* ScIn3O6 in R3, No. 146: HLE16 mean electronic dielectric constant ε∞ 4.035, long-wavelength refractive index n∞ averaged over polarisation directions 2.009, linear birefringence (e-ray index minus o-ray index) -0.054
* Ag3Au2Sn in C2: DFT-r2SCAN Au–neighbour distance averaged over the 12 closest atoms 2.957 Å, Ag–neighbour distance averaged over the 12 closest atoms 2.956 Å
* BeGaAlTe4 in I-4, No. 82, biaxially strained by +0.8% in the (001) plane: DFT-PBEsol volume 28.2 A^3/atom
* TiIr in Cmmm, No. 65, biaxially strained by -1.5% in the (001) plane: GAM theoretical band gap 0.00 eV [experiment: unstrained TiIr (phase not stated): band gap = 0 eV (a metal, no gap)]